{"compound": "orthorhombic CsAgCl2 (001)", "system": "11.1 Å thick", "method": "DFT-r2SCAN", "ionization potential (IP) [eV]": 5.67}
{"compound": "Sr2CuO2Br", "space_group": "R-3m", "system": "(11-20) surface, 4.0 Å film", "method": "DFT-HSE06", "calculated direct band gap [eV]": 2.868}
{"compound": "Ti2SiAsTe2", "system": "neutral Te monovacancy in a sheet, relative to the pure elements, supercell of 24 atoms", "method": "BEEF-vdW", "remark": "doubtful: it includes the strain energy of another functional's geometry", "ΔEf [eV]": 2.25}
{"compound": "Sc5Se4", "space_group": "I4/m, tetragonal", "system": "neutral Sc monovacancy (5-fold site), 27-atom host supercell, Sc-rich regime", "method": "TM", "remark": "doubtful: it includes the strain energy of another functional's geometry", "ΔEf [eV]": 1.07}